compound & space group & method & net spin moment [μ_B/atom] \\
\hline
tetragonal Eu$_{4}$F$_{10}$Rb & I4/mmm, no. 139 & r²SCAN & 1.80 \\
trigonal NiS$_{8}$Ta$_{4}$ & P$\bar{3}$m1, no. 164 & r2SCAN+rVV10 & 0.00 \\
cubic CaO$_{12}$Ru$_{3}$Sr$_{4}$ & Im$\bar{3}$m, no. 229 & r²SCAN & 0.00 \\
cubic Ca$_{6}$IrPdSr$_{2}$ & Fm$\bar{3}$m, no. 225 & r²SCAN & 0.13 \\